Simulation summary

HISS predicts that a single oxygen vacancy flanked by 2 N that substitute for 2 O, near the interface of amorphous SiO2 on amorphous InGaZnO4 (1.3 angstroms inside the InGaZnO4 (amorphous) from interface 1) (remark: one site in one model; one charge is only metastable; the glass itself may hold the carrier; the same calculation in HSE06 missed its lab check) has a (0/-1) charge transition level above the VBM of amorphous InGaZnO4 of 4.50 eV and a (0/-2) charge transition level above the VBM of amorphous InGaZnO4 of 3.96 eV.